Calculated properties

compound & space group & case & functional & remark & result \\
\hline
NbTiCN & #156 & lattice fixed to that of TiMoCN & DFT-PBEsol & - & density of states within about 0.2 eV of the Fermi level 0.535 states/eV per atom \\
WIn2B2 & Imm2 & +3.38% shear strain between [100] and [010] & DFT-PBEsol & - & calculated band gap 0.00 eV \\
TiVO4 & I-4m2 & +0.75% biaxial strain in the (110) plane & DFT-PBEsol & - & net moment 0.16 μB per atom \\
Au$_2$ClBr & #38 & - & AM05 & doubtful: it relaxed to a cell whose proportions differ from the given one's by over 8% & volume 21.0 Å³ per atom \\
Ga3ScO6 & R3 & - & DFT-PBE & - & volume 10.6 Å³ per atom \\
AlCu$_2$Ag & #156 & lattice fixed to that of AgCu$_2$Sn & DFT-PBEsol & doubtful & density of states within about 0.4 eV of the Fermi level 0.280 states/eV per atom \\
AlAg & #166 & - & DFT-PBE & - & volume 17.0 Å³ per atom \\
PdTaNbS6 & - & sheet, +1.5% uniaxial strain along a shortest lattice vector & DFT-PBEsol & - & work function 5.79 eV \\